DFT results

NdSBr (P21/c, monoclinic); r²SCAN+D4; min ω_opt(Γ) 43 cm⁻¹; ω_max(Γ) with LO–TO splitting 339 cm⁻¹; smallest eigenvalue of the total (electronic + ionic) static dielectric tensor 8.93
AgIrO2 (R-3m, rhombohedral); r²SCAN+rVV10; min ω_opt(Γ) 81 cm⁻¹; ω_max(Γ) with LO–TO splitting 638 cm⁻¹
Pd4PtZnSe (P4/mmm, tetragonal); r2SCAN; min ω_opt(Γ) 84 cm⁻¹; maximum phonon frequency ω_max at the Gamma point (no NAC) 217 cm⁻¹
LiClO2 (P42/ncm); r²SCAN+rVV10; min ω_opt(Γ) 67 cm⁻¹; ω_max(Γ) with LO–TO splitting 862 cm⁻¹
RbCl5 (I4/mmm); r²SCAN+rVV10; min ω_opt(Γ) -25 cm⁻¹; ω_max(Γ) with LO–TO splitting 479 cm⁻¹
defect chalcopyrite HgGa2Te4 (I-4); r²SCAN+rVV10; min ω_opt(Γ) 42 cm⁻¹; ω_max(Γ) with LO–TO splitting 225 cm⁻¹
Cs2SnP2 (Ibam, orthorhombic); r²SCAN+rVV10; min ω_opt(Γ) 39 cm⁻¹; ω_max(Γ) with LO–TO splitting 333 cm⁻¹
ordered LiBr1.5Cl0.5O2 (P2, monoclinic); r²SCAN+rVV10; min ω_opt(Γ) 26 cm⁻¹; ω_max(Γ) with LO–TO splitting 1193 cm⁻¹